DFT results

HSE06 + SOC predicts that mobile electrons in Bi2Mg2Sr (space group P-3m1) has a Seebeck coefficient at 900 K and a carrier concentration of 1e+18 cm⁻³ of -287 μV/K, a Seebeck coefficient at 900 K and a carrier concentration of 1e+19 cm⁻³ of -408 μV/K, a Seebeck coefficient at 900 K and a carrier concentration of 1e+20 cm⁻³ of -250 μV/K and a Seebeck coefficient at 900 K and a carrier concentration of 1e+21 cm⁻³ of -99 μV/K.